PbLa2SnO6 [R3, #146]
functional: SevenNet-l3i5 (machine-learned potential)
heat of formation: -2.40 eV/atom

In4SeS3 [P3m1]
functional: PBE+D3(BJ)
remark: without LO-TO splitting
highest Γ-point phonon frequency: 281 cm-1

BaSrTi2O6 [Pm, #6], +2.4% equibiaxial strain in (001), other strain components zero
functional: GGA-PBEsol
electron effective mass m*: 0.92 m₀

Nb2O5 [P2/m, #10], -3% strain along [010], no Poisson relaxation
functional: r²SCAN
remark: doubtful
electron effective mass m*: 0.75 m₀
observed: Nb2O5 (α): electron mass = 4 m_e (oxygen-deficient, n-type, Seebeck effect)